DFT results

At the r2SCAN meta-GGA level, BaIrIn4 (Pmma, #51) shows a width of the hyperbolic frequency range of 0.00 eV and an average interband ε₂ between 800 and 2500 nm of 25.

According to r2SCAN meta-GGA, Na5GaSn2 (P2_1/m, #11) has a Vzz(Ga) of -16.0 ×10²¹ V/m², a Ga-site field-gradient asymmetry parameter of 0.03, a magnitude of e²qQ/h at the Ga site of 66.0 MHz and a highest Ga NQR frequency of 33.0 MHz.